Computed values

- elemental silicon-I, substitutional beryllium atom, charge -1, spin 1/2, about C3v symmetry, nucleus: Si with 1 Be at 2.20 Å and 3 Si at 2.35 to 2.37 Å, 3.65 Å from the atom with the most spin, mean of 3 alike: HSE06 (remark: probably depends on the cell's size) net spin on the atom (in its Voronoi cell) 0.025 electrons, net p spin on the atom (in its PAW sphere) 0.010 electrons, net d spin on the atom (in its PAW sphere) 0.002 electrons